LAK on r²SCAN geometries predicts that an O atom (bonded to 2 In and 1 Ga; 3.21 Å from the defect) at interstitial H (charge -1; as a hydroxyl; nearest metals Ga at 2.5 Å, Zn at 2.5 Å, In at 2.6 Å, In at 2.6 Å and Zn at 3.3 Å) in amorphous InGaZnO4 (cooled at 3 K/ps) (remark: such values missed their lab check; a learned potential made the glass; it may ionize in a larger cell; metals trap two of the electrons, and in HSE06 such forms are almost never as stable as charge +1) has a C_Q(¹⁷O) of 3.97 MHz.